compound	space group	method	elastic constant C44 [GPa]	Poisson's ratio (Hill average)	longitudinal speed of sound in a polycrystal [km/s]	transverse speed of sound in a polycrystal [km/s]	elastic Debye temperature [K]
rhombohedral ZrTa2CrC4	R3m, no. 160	MACE-MPA-0 (machine-learned potential)	192.7	0.253	7.173	4.126	616.1
rhombohedral PrMgPO	R-3m, no. 166	MACE-MPA-0 (machine-learned potential)	57.19	0.278	5.848	3.243	400.4